{"formula": "Be4B (tetraberyllium boride)", "sg": "No. 129", "xc": "rVV10", "c33 [GPa]": 315, "c44 [GPa]": 177, "c66 [GPa]": 106}
{"formula": "γ-copper(I) iodide", "expt.": "C44 18.2 GPa (sphalerite)", "xc": "SCAN", "c33 [GPa]": 56.1, "c44 [GPa]": 24.1, "c66 [GPa]": 24.1}